First-principles data

According to PBEsol, K4PbO4 in P-1 (at 1 GPa) has a theoretical band gap of 1.8 eV.